Simulation summary

Within r²SCAN+rVV10, the band of the Mg-O stretch of OH2 bonded to Mg (one mode per cell) at the reacting site before the step Mg-O-H* + Hf(NMe2)4 → Mg-O-Hf(NMe2)3* + HNMe2 (earlier: MgCp2 binds at O-H and loses Cp as CpH, then H2O replaces the grafted group's Cp with OH, releasing CpH) on α-cristobalite SiO2(101) with a single-silanol density of 4.9 nm⁻² (simulation cell of 1.6 nm²) (remark: other bonds also changed, which the equation doesn't show; less sure, as it couples to atoms that were held) is found to have a share of the named motion in the band of 64 %.